Within LDA, Dy-doped, O-deficient anatase TiO2 (2 Dy_Ti + 1 V_O in 12 f.u.) (most favorable arrangement found, P1 symmetry, no external stress, a ≤ b in the ideal anatase frame) (remark: the same calculation in r2SCAN+rVV10 missed its lab check; the anatase cell may be better seen as another phase, as it has trigonal-prismatic sites; the anatase cell is partly reconstructed) is found to have a polar soft-mode frequency ω_SM along c of 374 cm⁻¹ and a proportion of the ionic dielectric response along a arising from the soft phonon of 0.06.